Computed values

Within r2SCAN, Sr2SnN2 (space group Cmce) is found to have a rms displacement at 298 K (Sr, a) of 0.087 Å, a rms displacement at 298 K (Sr, b) of 0.086 Å, a rms displacement at 298 K (Sr, c) of 0.090 Å, a rms displacement at 298 K (Sn, a) of 0.088 Å, a rms displacement at 298 K (Sn, b) of 0.077 Å and a rms displacement at 298 K (Sn, c) of 0.078 Å.
orthorhombic Ca3CrN3 (space group Cmcm, #63) was studied in r2SCAN, where its rms displacement at 298 K (N, a) equals 0.081 Å, its rms displacement at 298 K (N, b) equals 0.084 Å and its rms displacement at 298 K (N, c) equals 0.088 Å.
Within r2SCAN+rVV10, trigonal Mg2In2SeS4 (space group P-3m1, #164) is found to have a rms displacement at 298 K (Mg, c) of 0.120 Å, a rms displacement at 298 K (Mg, perpendicular to c) of 0.116 Å, a rms displacement at 298 K (In, c) of 0.119 Å, a rms displacement at 298 K (In, perpendicular to c) of 0.109 Å, a rms displacement at 298 K (Se, c) of 0.099 Å and a rms displacement at 298 K (Se, perpendicular to c) of 0.100 Å.
orthorhombic CuMnGeS4 (space group Imma, #74) was studied in r2SCAN, where its rms displacement at 298 K (Cu, a) equals 0.109 Å, its rms displacement at 298 K (Cu, b) equals 0.101 Å, its rms displacement at 298 K (Cu, c) equals 0.103 Å, its rms displacement at 298 K (Mn, a) equals 0.084 Å, its rms displacement at 298 K (Mn, b) equals 0.088 Å and its rms displacement at 298 K (Mn, c) equals 0.079 Å.
Within r2SCAN, Sr3In(BO3)3 (space group R-3) is found to have a rms displacement at 298 K (Sr, c) of 0.081 Å, a rms displacement at 298 K (Sr, perpendicular to c) of 0.087 Å, a rms displacement at 298 K (In, c) of 0.067 Å, a rms displacement at 298 K (In, perpendicular to c) of 0.071 Å, a rms displacement at 298 K (B, c) of 0.074 Å and a rms displacement at 298 K (B, perpendicular to c) of 0.078 Å.
Within r2SCAN, tetragonal VPt8 (space group I4/mmm, #139) is found to have a rms displacement at 298 K (V, c) of 0.072 Å, a rms displacement at 298 K (V, perpendicular to c) of 0.076 Å, a rms displacement at 298 K (Pt, c) of 0.067 Å and a rms displacement at 298 K (Pt, perpendicular to c) of 0.066 Å.
monoclinic Sc2V4O9 (space group P2/c, #13) was studied in r2SCAN+U, where its rms displacement at 298 K (O, a) equals 0.070 Å, its rms displacement at 298 K (O, b) equals 0.070 Å and its rms displacement at 298 K (O, c) equals 0.073 Å.
monoclinic K2CN2 (space group C2/m, #12) was studied in r2SCAN, where its rms displacement at 298 K (N, a) equals 0.144 Å, its rms displacement at 298 K (N, b) equals 0.147 Å and its rms displacement at 298 K (N, c) equals 0.143 Å.